compound	symmetry	method	computed band gap [eV]
BiMg2K2Sb	P4mm	DFT-HSE06	1.4
GaAuZr	P-6m2	DFT-HSE06	0.0
Sn2Zr	P6222	DFT-HSE06	0.0
NbAgK2S4	Fddd	DFT-HSE06	2.5
Li2H4TeO6	C2/c	DFT-HSE06	5.1
GaCr3Te8	R-3m	r2SCAN+rVV10	0.0
ScAl2Se4	P-3m1	r2SCAN+rVV10	0.0
Ir2Cr3KS8	C2/m	DFT-HSE06	1.6